Compound; Space group; Functional; Mean interatomic distance between yttrium and its 10 nearest neighbouring atoms [Å]
Y2Si3Ge3; C2/m; r2SCAN; 3.013